DFT results

Crystal & Space group & System & Theory & Remark & Result \\
\hline
MgVO3 & Cmcm & Sc substituting for V, 1 in 8 & r2SCAN & - & net spin magnetic moment per cell 6 μ_B; maximum site-projected spin moment 0.776 μ_B \\
FeSi-type RuGe & - & chlorine atom occupying a germanium lattice site (Cl_Ge), 1/16 substitution & r2SCAN & - & unit cell dimension a 4.875 angstrom; avg. dopant–NN distance (13 neighbors) 2.882 angstrom; lattice volume change on a per-atom basis 1.297 % \\
SrTi4O8 (strontium titanium oxide) & R-3m & zirconium atom occupying a titanium lattice site (Zr_Ti) (site 1 of 2), 1/8 substitution & r2SCAN+rVV10 & - & electronic DOS in a window of about ±0.4 eV centered on the Fermi energy 0.578 states/eV per atom \\
Mg-Pt-Al compound MgPtAl & Pnma & neutral aluminum interstitial (Al_i), 24-site supercell, all Δμ = 0 relative to the elemental phases & HSE06 & doubtful: it includes the strain energy of another functional's geometry & ΔEf 1.69 eV \\
BaCa6 & R-3 & (10-10) surface, 4.7 Å film & optPBE-vdW & - & workfunction 2.77 eV \\
C15 TaV2 & Fd-3m & indium atom occupying a vanadium lattice site (In_V), 1/16 substitution & r2SCAN+SOC & - & energy of substitution 0.56 eV \\
C11b Cr2Al & I4/mmm & iridium atom occupying a chromium lattice site (Ir_Cr), 1/18 substitution & HSE06 & - & electronic DOS in a window of about ±0.4 eV centered on the Fermi energy 0.411 states/eV per atom \\
Mg3ZnW4N8 & C2/m & - & PET-OMAD-S (machine-learned potential) & - & formation energy from the elements -0.93 eV per atom \\
Sc2Ta3C4 (scandium tantalum carbide) & C2/m & (0 0 1) slab, slab thickness = 20.6 Å & r2SCAN+SOC & - & calculated band gap Eg 0.00 eV \\
Au-Zn compound AuZn5 & P-62m & aluminum atom occupying a zinc lattice site (Al_Zn) (next to 3 Au and 9 Zn), Al doping level: 20% & r2SCAN & - & electronic DOS in a window of about ±0.4 eV centered on the Fermi energy 0.161 states/eV per atom \\
Ni-In compound Ni2In3 & P-3m1 & ruthenium atom occupying an indium lattice site (Ru_In) (11-fold site), 1/18 substitution & HSE06 & - & energy of substitution 1.97 eV \\
KInO2 (potassium indium oxide) & R-3m & - & HISS & - & calculated largest energy gap near the Fermi level 4.621 eV; calculated occupied-unoccupied gap 4.621 eV \\